Calculated properties

AlF$_{3}$ adsorbed on the Ir (111) facet by rev-vdW-DF2 (remark: this method missed its lab check on binding energies) → Gibbs adsorption energy within the harmonic approximation at 200 °C and 10 Pa 0.01 eV, Gibbs adsorption energy within the harmonic approximation at 300 °C and 10 Pa 0.25 eV, Gibbs adsorption energy within the harmonic approximation at 400 °C and 10 Pa 0.49 eV
Al(N(CH$_{3}$)$_{2}$)Br$_{2}$ adspecies on the Al-terminated (110) surface of Al$_{3}$Ta by RPBE//rev-vdW-DF2 (remark: the same calculation in rev-vdW-DF2 missed its lab check on binding energies) → Gibbs adsorption energy within the harmonic approximation at 200 °C and 10 Pa -0.08 eV, Gibbs adsorption energy within the harmonic approximation at 300 °C and 10 Pa 0.21 eV, Gibbs adsorption energy within the harmonic approximation at 400 °C and 10 Pa 0.50 eV
HI adsorbed on the Ni (111) facet by rev-vdW-DF2 (remark: this method missed its lab check on binding energies; some starts fell apart, so it may be short-lived) → Gibbs adsorption energy within the harmonic approximation at 200 °C and 10 Pa 0.45 eV, Gibbs adsorption energy within the harmonic approximation at 300 °C and 10 Pa 0.67 eV, Gibbs adsorption energy within the harmonic approximation at 400 °C and 10 Pa 0.88 eV
SiBr3CH3 adsorbed on Si-terminated C54-TiSi2(111) by r2SCAN+rVV10//rev-vdW-DF2 (remark: the same calculation in rev-vdW-DF2 missed its lab check on binding energies) → Gibbs adsorption energy within the harmonic approximation at 200 °C and 10 Pa 0.82 eV, Gibbs adsorption energy within the harmonic approximation at 300 °C and 10 Pa 1.08 eV, Gibbs adsorption energy within the harmonic approximation at 400 °C and 10 Pa 1.33 eV
Ru(acac)2(CO)2 adsorbed on Ru(0001), acac: acetylacetonate by rev-vdW-DF2 (remark: this method missed its lab check on binding energies) → Gibbs adsorption energy within the harmonic approximation at 200 °C and 10 Pa -1.28 eV, Gibbs adsorption energy within the harmonic approximation at 300 °C and 10 Pa -0.92 eV, Gibbs adsorption energy within the harmonic approximation at 400 °C and 10 Pa -0.57 eV
N$_{2}$/CoAl(110) with mixed Al/Co termination by RPBE//rev-vdW-DF2 (remark: the same calculation in rev-vdW-DF2 missed its lab check on binding energies) → Gibbs adsorption energy within the harmonic approximation at 200 °C and 10 Pa 0.63 eV, Gibbs adsorption energy within the harmonic approximation at 300 °C and 10 Pa 0.86 eV, Gibbs adsorption energy within the harmonic approximation at 400 °C and 10 Pa 1.08 eV
atomic I adsorbed on Al/Sc-terminated Al3Sc(111) by optB88-vdW//rev-vdW-DF2 (remark: the same calculation in rev-vdW-DF2 missed its lab check on binding energies) → Gibbs adsorption energy within the harmonic approximation at 200 °C and 10 Pa -2.08 eV, Gibbs adsorption energy within the harmonic approximation at 300 °C and 10 Pa -1.88 eV, Gibbs adsorption energy within the harmonic approximation at 400 °C and 10 Pa -1.67 eV
Al(N(CH$_{3}$)$_{2}$)2Cl on Al-terminated γ-TiAl(110) by rev-vdW-DF2 (remark: this method missed its lab check on binding energies) → Gibbs adsorption energy within the harmonic approximation at 200 °C and 10 Pa -1.25 eV, Gibbs adsorption energy within the harmonic approximation at 300 °C and 10 Pa -0.93 eV, Gibbs adsorption energy within the harmonic approximation at 400 °C and 10 Pa -0.62 eV
Ni(CH$_{2}$CHCH$_{2}$)$_{2}$/NiSi(111) with mixed Ni/Si termination by optB88-vdW//rev-vdW-DF2 (remark: the same calculation in rev-vdW-DF2 missed its lab check on binding energies) → Gibbs adsorption energy within the harmonic approximation at 200 °C and 10 Pa -1.82 eV, Gibbs adsorption energy within the harmonic approximation at 300 °C and 10 Pa -1.54 eV, Gibbs adsorption energy within the harmonic approximation at 400 °C and 10 Pa -1.25 eV
AlF/IrAl(110) with mixed Al/Ir termination by RPBE//rev-vdW-DF2 (remark: the same calculation in rev-vdW-DF2 missed its lab check on binding energies) → Gibbs adsorption energy within the harmonic approximation at 200 °C and 10 Pa -1.71 eV, Gibbs adsorption energy within the harmonic approximation at 300 °C and 10 Pa -1.48 eV, Gibbs adsorption energy within the harmonic approximation at 400 °C and 10 Pa -1.24 eV
BHF2 adsorbed on Mo(111) by r2SCAN+rVV10//rev-vdW-DF2 (remark: the same calculation in rev-vdW-DF2 missed its lab check on binding energies) → Gibbs adsorption energy within the harmonic approximation at 200 °C and 10 Pa -0.24 eV, Gibbs adsorption energy within the harmonic approximation at 300 °C and 10 Pa 0.01 eV, Gibbs adsorption energy within the harmonic approximation at 400 °C and 10 Pa 0.26 eV
CH4 adsorbed on Si-terminated CoSi2(111) by r2SCAN+rVV10//rev-vdW-DF2 (remark: the same calculation in rev-vdW-DF2 missed its lab check on binding energies) → Gibbs adsorption energy within the harmonic approximation at 200 °C and 10 Pa 0.63 eV, Gibbs adsorption energy within the harmonic approximation at 300 °C and 10 Pa 0.77 eV, Gibbs adsorption energy within the harmonic approximation at 400 °C and 10 Pa 0.91 eV
CH$_{3}$CCH/TiN(100) with mixed N/Ti termination by rev-vdW-DF2 (remark: this method missed its lab check on binding energies) → Gibbs adsorption energy within the harmonic approximation at 200 °C and 10 Pa 0.67 eV, Gibbs adsorption energy within the harmonic approximation at 300 °C and 10 Pa 0.93 eV, Gibbs adsorption energy within the harmonic approximation at 400 °C and 10 Pa 1.19 eV
BF$_{3}$ adsorbed on the Rh (111) facet by rev-vdW-DF2 (remark: this method missed its lab check on binding energies) → Gibbs adsorption energy within the harmonic approximation at 200 °C and 10 Pa 0.82 eV, Gibbs adsorption energy within the harmonic approximation at 300 °C and 10 Pa 1.03 eV, Gibbs adsorption energy within the harmonic approximation at 400 °C and 10 Pa 1.22 eV
NH3 adsorbed on Mo/Si-terminated tetragonal MoSi2(110) by r2SCAN+rVV10//rev-vdW-DF2 (remark: the same calculation in rev-vdW-DF2 missed its lab check on binding energies) → Gibbs adsorption energy within the harmonic approximation at 200 °C and 10 Pa -0.12 eV, Gibbs adsorption energy within the harmonic approximation at 300 °C and 10 Pa 0.10 eV, Gibbs adsorption energy within the harmonic approximation at 400 °C and 10 Pa 0.31 eV
SiCl$_{4}$ on Si-terminated tetragonal WSi$_{2}$(112) by r2SCAN+rVV10//rev-vdW-DF2 (remark: the same calculation in rev-vdW-DF2 missed its lab check on binding energies) → Gibbs adsorption energy within the harmonic approximation at 200 °C and 10 Pa 0.75 eV, Gibbs adsorption energy within the harmonic approximation at 300 °C and 10 Pa 0.98 eV, Gibbs adsorption energy within the harmonic approximation at 400 °C and 10 Pa 1.20 eV
[AlF(N(CH$_{3}$)$_{2}$)2] adsorbed on RuAl(100) terminated by a layer of Al atoms by rev-vdW-DF2 (remark: this method missed its lab check on binding energies) → Gibbs adsorption energy within the harmonic approximation at 200 °C and 10 Pa -1.80 eV, Gibbs adsorption energy within the harmonic approximation at 300 °C and 10 Pa -1.47 eV, Gibbs adsorption energy within the harmonic approximation at 400 °C and 10 Pa -1.15 eV
Rh(acac)(CO)2 adsorbed on Si-terminated MnP-type RhSi(011) (axes b < a < c), acac: acetylacetonate by rev-vdW-DF2 (remark: this method missed its lab check on binding energies) → Gibbs adsorption energy within the harmonic approximation at 200 °C and 10 Pa -1.50 eV, Gibbs adsorption energy within the harmonic approximation at 300 °C and 10 Pa -1.21 eV, Gibbs adsorption energy within the harmonic approximation at 400 °C and 10 Pa -0.91 eV
Ru(CO)4 adsorbed on Ru/Si-terminated CsCl-type RuSi(110) by r2SCAN+rVV10//rev-vdW-DF2 (remark: the same calculation in rev-vdW-DF2 missed its lab check on binding energies) → Gibbs adsorption energy within the harmonic approximation at 200 °C and 10 Pa -2.28 eV, Gibbs adsorption energy within the harmonic approximation at 300 °C and 10 Pa -2.00 eV, Gibbs adsorption energy within the harmonic approximation at 400 °C and 10 Pa -1.72 eV
CH$_{3}$CHCHN(CH$_{3}$)CH$_{3}$ on Al-terminated θ-CuAl$_{2}$(001) by r2SCAN+rVV10//rev-vdW-DF2 (remark: the same calculation in rev-vdW-DF2 missed its lab check on binding energies) → Gibbs adsorption energy within the harmonic approximation at 200 °C and 10 Pa -0.34 eV, Gibbs adsorption energy within the harmonic approximation at 300 °C and 10 Pa -0.03 eV, Gibbs adsorption energy within the harmonic approximation at 400 °C and 10 Pa 0.28 eV
HCN/CoSi(100) with mixed Co/Si termination by rev-vdW-DF2 (remark: this method missed its lab check on binding energies) → Gibbs adsorption energy within the harmonic approximation at 200 °C and 10 Pa -0.05 eV, Gibbs adsorption energy within the harmonic approximation at 300 °C and 10 Pa 0.19 eV, Gibbs adsorption energy within the harmonic approximation at 400 °C and 10 Pa 0.44 eV
adsorbed WBr4 on W(110) by r2SCAN+rVV10//rev-vdW-DF2 (remark: the same calculation in rev-vdW-DF2 missed its lab check on binding energies; some starts fell apart, so it may be short-lived) → Gibbs adsorption energy within the harmonic approximation at 200 °C and 10 Pa -4.69 eV, Gibbs adsorption energy within the harmonic approximation at 300 °C and 10 Pa -4.39 eV, Gibbs adsorption energy within the harmonic approximation at 400 °C and 10 Pa -4.10 eV
AlH$_{2}$(acac) adsorbed on Al/Ni-terminated NiAl(110), acac: acetylacetonate by rev-vdW-DF2 (remark: this method missed its lab check on binding energies) → Gibbs adsorption energy within the harmonic approximation at 200 °C and 10 Pa -0.56 eV, Gibbs adsorption energy within the harmonic approximation at 300 °C and 10 Pa -0.28 eV, Gibbs adsorption energy within the harmonic approximation at 400 °C and 10 Pa 0.00 eV
SiCl3I adsorbed on Si-terminated TiSi(210) (axes b < c < a) by rev-vdW-DF2 (remark: this method missed its lab check on binding energies) → Gibbs adsorption energy within the harmonic approximation at 200 °C and 10 Pa 0.43 eV, Gibbs adsorption energy within the harmonic approximation at 300 °C and 10 Pa 0.68 eV, Gibbs adsorption energy within the harmonic approximation at 400 °C and 10 Pa 0.93 eV